Computed values

Compound  Symmetry  System  Functional  Result
Ca3SnSe4  Pm-3m, No. 221  start: r²SCAN  G₀W₀@r2SCAN  lowest direct r2SCAN+G0W0 bandgap 0.46 eV; lowest direct bandgap relative to the fundamental bandgap (one-shot GW from r2SCAN) 0.00 eV
Rb2Bi3  Immm, No. 71  -  r2SCAN  ΔHf -0.37 eV per atom
(111)-oriented AuZnAl surface  Fddd, No. 70  -  r2SCAN  WF 4.33 eV
TiGe  Pnma  (210) surface  r2SCAN  surface energy per unit area 1.13 J/m2